Calculated properties

Task: estimate the r2SCAN meta-GGA result for F diffusion along the coincidence interface of Cu(111) with N-terminated WC-type TaN(0001) (matched at 4:3 surface cells, rotated by 30°, TaN strained by -0.6% and -0.6%) (remark: this method missed its lab check; an idealized interface).
Answer: energy of F in the substitutional position above its ground-state configuration there 0.00 eV and energy of the F_Cu–V_Cu pair relative to the most stable F state there 0.31 eV

Task: estimate the DD-r2SCAN result for a Ta-for-Ga substitution (Ta<sub>Ga</sub>) in 3C-GaP (lowest-energy configuration for each charge state) (remark: not checked against measurements).
Answer: E(+1/0) - E<sub>VBM</sub> 0.77 eV, pressure coefficient of ε(+1/0) − E<sub>V</sub> -8 meV/GPa and d[E<sub>C</sub> − ε(+1/0)]/dP -10 meV/GPa

Q: What does LAK with a full core hole on r2SCAN geometries give for an O atom (neighbours Zn at 1.90 Å (which has 4 O), In at 2.04 Å (6 O), In at 2.08 Å (5 O)) in amorphous multicomponent oxide with In, Ga and Zn cations in a mole ratio of 2:1:2 (defect-free, melt-quenched sample 5, broadened by 1 eV, energy scale aligned to the experimental peak of ZnO) (remark: such values missed their lab check; a learned potential made the glass)?
A: The X-ray absorption onset E<sub>onset</sub> at the O K edge (0.25 Mb criterion) is 531.58 eV, the centroid energy of the O K-edge absorption spectrum between 528 and 548 eV is 538.27 eV, the O K-edge XAS peak position (1st of 3 peaks) is 533.8 eV, the energy of the 2nd of 3 peaks in the O K-edge XANES is 537.4 eV and the oxygen K-edge NEXAFS peak position (3rd peak out of 3) is 540.2 eV.

Q: What does r2SCAN+rVV10 give for a surface Hf atom (bonded to 6 O, and to Cl of the adsorbate; 1.1 Å below the adsorbate-free surface's top heavy atom) beside intact adsorbed HfCl4 on bare, unpassivated (001) surface of the monoclinic polymorph of HfO<sub>2</sub> (at a coverage of 0.95/nm²) (remark: the surface is metastable, as it has a lower form; partly dissociated, with a bond stretched by over 18%; a bond of the surface opens)?
A: The smallest bonded Hf–O distance is 1.99 Å, the largest bond length d(Hf–O) is 2.23 Å and the interatomic distance of the Hf-Cl bond (substrate to adsorbate) is 2.98 Å.

Q: What does LC-ωPBE-D3(BJ)/SMD//B3LYP-D4 give for the aqueous cleavage of the Al-P bond of Al(OH)2(H2O)-PH2 (a cluster model of AlP) by HBr (3 further explicit waters, etchant at 1 mol/L, its parts already together, a path on which the metal first binds the new group) (remark: this method missed its lab check; the metal has fewer neighbors than in many solids, so may react far more easily than its film; the metal may hold too few waters; ωB97M-V's barriers on metals are below measured ones)?
A: The ΔG‡ at 25 °C (maximum rise in G from the reactants or any prior minimum) is 37.2 kJ mol⁻¹ and the base-10 logarithm of the per-bond Eyring rate in s⁻¹ at 25 °C and a pre-associated etchant concentration of 1 mol L⁻¹ is 6.3.

Q: What does ωB97M-V/SMD//B3LYP-D4 give for the fifth transition state in the aqueous cleavage of the Si-O bond of SiF3-OAl(OH)2(H2O) (a cluster model of a silicate of Al) by HF (3 further explicit waters, etchant at 1 mol/L, associative path; at this point: Si-O breaks)?
A: The Wiberg index of the scissile Si–O bond to the leaving group is 0.07, the partial charge on the central Si from IAO population analysis is 2.03 e and the IAO charge on the leaving O is -0.98 e.

Task: estimate the DD-PBE0 on HSE06 geometries result for an Ir-for-Zr substitution (Ir<sub>Zr</sub>) in monoclinic ZrO<sub>2</sub> (charge 0, spin 1/2, about C1 symmetry, nucleus: O with 3 Zr at 2.08 to 2.15 Å, 2.77 Å from the atom with the most spin).
Answer: isotropic ¹⁷O hyperfine constant A<sub>iso</sub> -16.1 MHz, axial component of the ¹⁷O hyperfine tensor, (A∥ − A<sub>iso</sub>)/2 -6.41 MHz, ¹⁷O C<sub>Q</sub> 1.39 MHz and N↑ − N↓ in the atom's Voronoi cell 0.042 electrons

Q: What does r2SCAN+rVV10//rev-vdW-DF2 give for the reaction CHCHCHCHCCH* → CHCCHCHCHC* + H* on Cu(111) (remark: not checked against measurements)?
A: The energy change of the surface reaction, each species adsorbed on its own is 0.03 eV.

Task: estimate the B2GP-PLYP-D3(BJ)//ωB97X-D3(BJ) result for the gas-phase dissociative ionization e⁻ + Cr(CO)5(NCMe) → Cr(CO)4(NCMe)⁺ + CO + 2 e⁻ (NCMe: acetonitrile) (remark: not checked against measurements; the double hybrid and the other functionals disagree; a ground state's spin is unsure; spin-contaminated).
Answer: 0 K thermochemical limit for the reaction 9.90 eV

Task: estimate the RPBE//rev-vdW-DF2 result for the elementary step HCOOH* + F* ⟶ HCOO* + HF* on F-precovered Mo(321) at 10.8 F per nm² (1.11 nm² of surface per periodic cell).
Answer: transition-state energy relative to the separately adsorbed reactants 1.21 eV and transition-state energy relative to the separately adsorbed products 1.10 eV

Q: What does DD-RSH-CAM give for an As-for-Cd substitution (As<sub>Cd</sub>) in Mg<sub>3</sub>CdTe<sub>4</sub> (P-43m) (ordered phase of the alloy) (remark: spin-orbit coupling matters here, and is left out)?
A: The E(+1/0) - E<sub>VBM</sub> is 1.89 eV, the E<sub>CBM</sub> - E(+1/0) is 1.46 eV, the E(0/-1) - E<sub>VBM</sub> is 2.31 eV and the E<sub>CBM</sub> - E(0/-1) is 1.05 eV.

Task: estimate the HSE06-D3(BJ)//r2SCAN+rVV10 result for the etch step (*N)2(*NH)TiF + HF(g) → (*N)2TiF2···*NH2 (HF adding across the Ti-N back bond (to *NH); Ti in place of the reacting Si atom) on β-Si<sub>3</sub>N<sub>4</sub>(0001) with NH<sub>2</sub> and NH coverages of 6.0 and 6.0 nm⁻² (computational cell spanning 1.50 nm² in the surface plane) (remark: r2SCAN+rVV10 missed its lab check on barriers).
Answer: activation energy from the adsorbed state 0.72 eV, transition-state energy relative to the separated reactants 0.03 eV and reverse activation energy 0.89 eV

Q: What does RPBE on r2SCAN geometries give for Pt-for-W substitution in amorphous W<sub>64</sub>B<sub>20</sub>N<sub>16</sub> (averaged over sites) (remark: not checked against measurements; a learned potential made the glass)?
A: The E<sub>sub</sub> with μ_Pt and μ_W set to the bulk elements is 0.20 eV.

Task: estimate the r2SCAN+rVV10 result for AsH<sub>3</sub> on 1 ML H-capped Si(110) (one H atop each top Si) (molecularly adsorbed at 0.80 per nm²).
Answer: Q<sub>Bader</sub>(adsorbate), net 0.00 e and change in vacuum level on adsorption 0.00 eV

Task: estimate the HSE06 hybrid DFT result for a Cr-for-Pb substitution (Cr<sub>Pb</sub>) in galena (PbS) (remark: spin-orbit coupling matters here, and is left out; less sure for a partly filled d or f shell; this method missed its lab check).
Answer: E(+1/0) - E<sub>VBM</sub> 0.28 eV and E<sub>CBM</sub> - E(+1/0) 0.53 eV

Task: estimate the r2SCAN on r2SCAN+rVV10 geometries result for a Ta atom (in Cl4Ta; bonded to 4 Cl, and to 2 O of the surface) of reacted TaCl5 (split into Cl4Ta (on Ga and O) and Cl (on Ga)) on bare (010) face of beta-Ga<sub>2</sub>O<sub>3</sub> (at a coverage of 0.73/nm²) (remark: the surface is metastable, as it has a lower form; other products may be lower; less sure, as electrons probably drifted into a level that the hole pulls down).
Answer: q<sub>Bader</sub>(Ta) with the core hole (hole charge included) 2.45 e and screening electrons gained by the adsorbate with the core hole (Bader count, which overstates charge transfer) 0.64

Q: What does r2SCAN meta-GGA give for an N dangling bond + H, backed by two Si, near the interface of Si<sub>3</sub>N<sub>4</sub> on polar GaN faces (depth 4.6 Å in a-Si<sub>3</sub>N<sub>4</sub> from interface 2 with the N face (000-1) of GaN) (remark: one site in one model; this method missed its lab check)?
A: The relaxed N-H bond length, charge 0 is 1.017 Å, the nitrogen–hydrogen harmonic stretching wavenumber, charge state 0 is 3479 1/cm, the anharmonic N-H stretch LVM frequency, charge state 0 is 3331 1/cm, the harmonic vibrational frequency of the N-D stretch, charge 0 is 2542 1/cm and the anharmonically corrected N-D stretch wavenumber for charge state 0 is 2463 1/cm.

Task: estimate the RPBE result for a single cobalt adatom on the (111) surface of rhodium with quarter-monolayer carbon coverage (remark: the same calculation in r2SCAN+rVV10 missed its lab check on metal adatoms; the added element's arrangement is assumed).
Answer: adsorption energy referenced to the isolated gas-phase atom (negative if bound) -5.297 eV

Task: estimate the PBEsol on HSE06 geometries result for P on Si's site next to vanadium (V, which isn't a vacancy) on Si's site in 4H-SiC (P63mc) (4H polytype, charge +1, spin 1/2, on the quasi-cubic site of Si and the quasi-cubic site of Si, about C1 symmetry, nucleus: V with 4 C at 1.95 to 2.00 Å, part of the defect and with the most spin).
Answer: N↑ − N↓ in the atom's Voronoi cell 0.900 electrons

Task: estimate the LAK on r2SCAN geometries result for an O atom (bonded to 3 In and 1 Ga; 2.55 Å from the defect) at interstitial H (charge +1; as a hydroxyl; nearest metals Ga at 2.5 Å, In at 2.6 Å, Ga at 2.6 Å, In at 2.7 Å and In at 2.8 Å) in amorphous multicomponent oxide with In, Ga and Zn cations in a mole ratio of 3:2:1 (remark: such values missed their lab check; a learned potential made the glass).
Answer: ¹⁷O quadrupolar coupling constant C_Q 2.09 MHz

Task: estimate the PBEsol ΔSCF on r2SCAN+rVV10 geometries result for a C atom (in a molecule with no bond to the surface; bonded to 3 H and C) of intact adsorbed Pt(MeCp)Me3 on surface-hydroxylated (0001) α-Al<sub>2</sub>O<sub>3</sub> (areal density of bridging OH = 15.3 nm⁻²) (at a coverage of 0.73/nm²) (remark: its lab check passed, but had no case like this).
Answer: C 1s core ionization energy (relative to the vacuum level of the surface with no adsorbate, calibrated using one experimental peak) 289.76 eV

Task: estimate the r2SCAN meta-GGA result for decohesion between adjacent (110) planes in RuO<sub>2</sub> (P4<sub>2</sub>/mnm) (rutile structure, cleaved between atomic layers 0.70 Å apart, both surfaces O-terminated) (remark: alternating moments, which are left out, would lower it).
Answer: decohesion stress at 0.15 Å opening without atomic relaxation 23.5 GPa, decohesion stress at 0.3 Å opening without atomic relaxation 30.9 GPa, decohesion stress at 0.36 Å opening without atomic relaxation 31.4 GPa, decohesion stress at 0.45 Å opening without atomic relaxation 30.6 GPa, decohesion stress at 0.6 Å opening without atomic relaxation 27.1 GPa and decohesion stress at 0.8 Å opening without atomic relaxation 21.3 GPa

Q: What does r2SCAN meta-GGA give for Rh diffusing by the vacancy mechanism in Ti<sub>2</sub>AlC (P6<sub>3</sub>/mmc) (on the Al sublattice, in a pair with one Al vacancy) (remark: this method missed its lab check; diffusion in real samples may be far faster)?
A: The activation energy of diffusion with equilibrium vacancies, referenced to bulk Al is 3.70 eV.

Task: estimate the HSE06 + transition-state theory with r2SCAN prefactors result for interstitial H in amorphous In2O3 (in cells of 150 atoms) (150-atom sample no. 6) (remark: a learned potential made the glass; the activation energy is too high, to judge by measurements on In-Ga-Zn oxides).
Answer: log10 of the defect diffusivity in cm²/s, charge +1, 100 °C -20.6, log10 of the defect diffusivity in cm²/s, charge +1, 200 °C -16.4, log10 of the defect diffusivity in cm²/s, charge +1, 300 °C -13.7 and log10 of the defect diffusivity in cm²/s, charge +1, 400 °C -11.8

Task: estimate the HSE06 on r2SCAN geometries result for an O atom (bonded to 2 Ga and 1 Zn; 2.90 Å from the defect) at an O vacancy (charge 0; the missing O was bonded to 2 Ga and 1 Zn; nearest metals Ga at 1.5 Å, Ga at 1.7 Å, Zn at 2.0 Å, Zn at 3.5 Å and Ga at 3.6 Å) in amorphous multicomponent oxide with In, Ga and Zn cations in a mole ratio of 1:1:2 (remark: such values missed their lab check; a learned potential made the glass).
Answer: ¹⁷O quadrupolar coupling constant C_Q 5.32 MHz

Q: What does RPBE on r2SCAN geometries give for Fe migration by the vacancy mechanism in CoSi2 (Fm-3m) (on Co's site, paired with a vacancy of Co) (remark: not checked against measurements; an upper bound; a lower path may be missing; activation energies built on it missed their lab check)?
A: The migration energy for three-dimensional diffusion is 2.09 eV and the highest saddle-point energy for solute jumps, relative to the most stable solute–vacancy pair is 1.78 eV.

Task: estimate the HSE06 hybrid DFT result for the Ga-Ga pair (Ga<sub>Si</sub>–Ga<sub>Si</sub>) in α-quartz SiO<sub>2</sub> (P3<sub>2</sub>21) (lowest-energy configuration for each charge state) (remark: not checked against measurements).
Answer: algebraically smallest eigenvalue of P<sub>ij</sub>, the elastic dipole tensor, in the 0 charge state (positive if the crystal expands) -7.5 eV, P<sub>2</sub> (q = 0), elastic dipole tensor eigenvalue with P<sub>1</sub> ≤ P<sub>2</sub> ≤ P<sub>3</sub> (positive for expansion) 8.9 eV and largest principal value of the elastic dipole tensor in charge state 0 (positive for lattice expansion) 13.2 eV

Q: What does HSE06 ΔSCF on r2SCAN+rVV10 geometries give for an N atom (in C6H18N3Ti; bonded to 2 C and Ti, and to Ge of the surface) of the adsorbed product of the step Ti(NMe2)4 → Ti(NMe2)3* + NMe2* on bare Ge(100), with buckled dimers (p(2×2)) (coverage 0.78 per nm²) (remark: not checked against measurements; the product may have lower forms)?
A: The N 1s binding energy shift relative to N bonded to 2 C and Ti in gas-phase TDMAT is 1.02 eV.

Q: What does RPBE//rev-vdW-DF2 give for HCl adsorbed on Cl-precovered (9.1 nm⁻²) Si-terminated NbSi<sub>2</sub>(10-12) (1.53 nm² of surface per periodic cell) (remark: the same calculation in rev-vdW-DF2 missed its lab check on clean surfaces; the surface itself rearranges; the layer rearranges into a lower form than its reference; the search may have missed a lower arrangement of the layer; may include a further rebuilding of the surface)?
A: The E<sub>ads</sub> (negative if bound) is 0.02 eV and the ΔΔE_ads vs. clean surface (positive = weaker binding) is 0.00 eV.

Q: What does PBEsol on HSE06 geometries give for O on N's site next to Ti on Al's site in wurtzite AlN (P63mc) (charge +1, spin 1/2, about Cs symmetry, nucleus: Al with 3 N at 1.85 to 1.88 Å and 1 O at 1.93 Å, 3.08 Å from the atom with the most spin)?
A: The ²⁷Al quadrupolar coupling constant is 14.5 MHz and the N↑ − N↓ in the atom's Voronoi cell is 0.006 electrons.

Task: estimate the collision-limit rate theory on ωB97M-V//ωB97X-D3(BJ) result for gas-phase WOF<sub>4</sub> + CH<sub>3</sub>C(O)OH ⟶ WO(CH<sub>3</sub>C(O)O)F<sub>3</sub> + HF (remark: this method missed its lab check on rates; no saddle was found, and the real rate may be far lower; a second search found a slower path, over a saddle).
Answer: upper-bound log₁₀[k<sub>∞</sub>(100 °C)/(cm³ molec⁻¹ s⁻¹)] -10.9, upper-bound log₁₀[k<sub>∞</sub>(200 °C)/(cm³ molec⁻¹ s⁻¹)] -10.8, upper-bound log₁₀[k<sub>∞</sub>(300 °C)/(cm³ molec⁻¹ s⁻¹)] -10.8 and upper-bound log₁₀[k<sub>∞</sub>(400 °C)/(cm³ molec⁻¹ s⁻¹)] -10.7

Q: What does HSE06 on r2SCAN geometries give for MgZnO<sub>2</sub> (Pmc21) with 6.25% of the Zn sites occupied by Si (1.3×10²¹ cm⁻³) (ordered alloy, periodically repeated neutral dopants, lattice constants fixed at the undoped r2SCAN values, no SOC) (remark: not checked against measurements)?
A: The rms electron–impurity matrix element times supercell volume at momentum transfer 0.74 Å⁻¹, 1.26 eV from the band edge is 49 eV Å³.